Calculated properties

We ran GGA-PBEsol on Cu₂SrO₃(100) surface in Cmmm (5.9 Å thick) and found that its work function is 4.1 eV.

In the lab, NbC (Fm-3m) shows a work function of 3.8 eV. When NbC(0001) surface in P6₃/mmc (8.9 Å thick) is calculated with GGA-PBE, the work function is 3.6 eV.

When ullmannite-type PdSbS(001) surface in P2₁3 (6.3 Å thick) is calculated with GGA-PBEsol, the work function is 4.8 eV.

When WNi(110) surface in P4/mmm (7.5 Å thick) is calculated with r²SCAN, the work function is 4.4 eV.

We ran GGA-PBEsol on FeAs₂(100) surface in Pnnm (10.5 Å thick) and found that its work function is 4.7 eV.

When L21 InAu₂Sc(110) surface (9.5 Å thick) is calculated with r2SCAN+rVV10, the work function is 4.3 eV.

When ordered Hf₀.₅Ti₀.₅Si(100) surface in Pmn2₁ (3.7 Å thick) is calculated with GGA-PBE, the work function is 4.2 eV.

When a (001) film of Si2C3 (about 8 Å thick) is calculated with GGA-PBEsol, the work function is 5.3 eV.

We ran HSE03 on TiNbO₄(100) surface in I-4m2 (3.9 Å thick) (remark: doubtful: this k-mesh is coarse for a metal) and found that its work function is 3.9 eV.

As measured, NbB (Cmcm) has a work function of 3.58 eV (extrapolated to 0 K from linear high-temperature dependence). When CrB-type NbB(001) surface (6.3 Å thick) is calculated with vdW-DF-C09, the work function is 3.5 eV.

We ran PW91 on delta′-Ti₂N(110) surface (10.2 Å thick) and found that its work function is 2.6 eV.

We ran GGA-PBE on a (110)-cut slab of AlCo (thickness of about 10 Å, with substitution of the outermost Al by Ga) and found that its work function is 4.8 eV.

We ran GGA-PBEsol on the (010) surface of TaNb2WO8 in Cmm2 (10.5 Å film) and found that its work function is 4.2 eV.

In experiments on Al3Zr (phase not stated), the work function is 3.31 eV (1400 K, approximate). We ran GGA-PBE on tetragonal Al₃Zr(100) surface (8.0 Å thick) and found that its work function is 4.3 eV.

When Ge incorporated on the Al sublattice in a sheet of AlN (substituted fraction x = 1/16) is calculated with GGA-PBE (remark: doubtful: the k-mesh, or the interpolation on it, may be too coarse), the work function is 2.4 eV.

We ran GGA-PBE on a (10-10) film of PdAuSn2 (about 15 Å thick, with In for the outermost Sn) and found that its work function is 3.9 eV.

When CoFe₃B₂(110) surface in Fmm2 (3.6 Å thick) is calculated with DFT-LDA, the work function is 4.3 eV.

When the (11-20) surface of LiCrSSe in R3m (5.4 Å film) is calculated with r²SCAN, the work function is 4.8 eV.

Measurements on CrSi (P213) find a work function of 3.47 eV (298 K). We ran r²SCAN on B20 CrSi(001) surface (11.4 Å thick) (remark: doubtful) and found that its work function is 4.5 eV.

When the (11-20) surface of YGa2 in P6/mmm (8.5 Å film) is calculated with r²SCAN, the work function is 4.4 eV.

When a (100)-cut slab of BiIn (thickness of about 7 Å, with substitution of the outermost Bi by As) is calculated with GGA-PBEsol, the work function is 4.4 eV.

We ran GGA-PBE on As incorporated on the Te sublattice (site 2 of 5) in a sheet of ordered MoS₀.₇₅Te₁.₂₅ (As doping level: 10%) (remark: doubtful) and found that its work function is 5.0 eV.

We ran GGA-PBE on the (11-20) surface of NiAs-type PtBi in P63/mmc (8.7 Å film) and found that its work function is 4.2 eV.

We ran GGA-PBE on Pb₃SnC₂Ge₂(11-20) surface in P3m1 (10.3 Å thick) and found that its work function is 4.3 eV.

When ordered PdGe₀.₅Si₀.₅(100) surface in Pmn2₁ (3.5 Å thick) is calculated with r²SCAN, the work function is 4.9 eV.

When the (10-11) surface of C4Si in R-3m (4.8 Å film) is calculated with GGA-PBEsol, the work function is 4.9 eV.

We ran rev-vdW-DF2 on NbTiP₂(100) surface in Imm2 (9.9 Å thick) and found that its work function is 4.7 eV.

When TiTaC₂(110) surface in P4/mmm (10.9 Å thick) is calculated with GGA-PBEsol, the work function is 3.8 eV.

When a (001)-cut slab of MnSe (thickness of about 8 Å, with substitution of the outermost Mn by Ni) is calculated with GGA-PBEsol, the work function is 4.7 eV.

We ran GGA-PBEsol on PtCo₂Fe(110) surface in Pmmm (8.4 Å thick) and found that its work function is 5.2 eV.

We ran BLYP on the (10-10) surface of ZrAlN2 in P-3m1 (5.2 Å film) and found that its work function is 3.7 eV.

When a (110) film of Li2GaPTe (about 10 Å thick (on the ordered crystal's own axes)) is calculated with GGA-PBEsol, the work function is 4.6 eV.